{"compound": "silicon(IV) oxide", "space_group": "#152", "system": "trigonal α-quartz lattice, (101̄1)[1̄21̄0] shear loading, other strains unconstrained", "method": "r2SCAN", "remark": "the indices depend on the axes' setting, which may be turned 180° about c from the usual one", "Cauchy shear stress at 21% shear strain [GPa]": 12.0, "Cauchy shear stress at 24.5% shear strain [GPa]": 14.2, "Cauchy shear stress at 28% shear strain [GPa]": 16.4, "Cauchy shear stress at 31.5% shear strain [GPa]": 18.3, "Cauchy shear stress at 33.2% shear strain [GPa]": 18.9, "Cauchy shear stress at 35% shear strain [GPa]": 19.3}
{"compound": "gas-phase reaction SiH2(NMe2)2 + HF → SiH2F(NMe2) + HNMe2", "method": "PBE0-D3(BJ)", "absolute wavenumber of the transition state's imaginary normal mode [1/cm]": 458, "breaking F-H bond length in the transition state [Å]": 1.256, "breaking Si-N bond length in the transition state [Å]": 1.857, "N-H distance of the forming bond at the TS [Å]": 1.169, "Si-F distance of the forming bond at the TS [Å]": 2.278}